Computed values

transition-state theory on HSE06-D3(BJ)//r2SCAN+rVV10 run on clean, stepped (001) surface of silicon (2×1, SB steps, rebonded edge), reaction SiH3Cl(g) → SiH2Cl* + H* (dissociative adsorption) at the two atoms of the upper terrace's last dimer (bare Si and bare Si), A = 4.73 nm² per surface cell (remark: r2SCAN+rVV10 missed its lab check on barriers; the steps were kept buckled, though a level form with spins is lower in some methods) finished: base-10 logarithm of the rate constant (s⁻¹) at 800 °C, with the adsorbed state as the initial state = 10.8, base-10 logarithm of the rate constant (s⁻¹) at 1000 °C, with the adsorbed state as the initial state = 10.9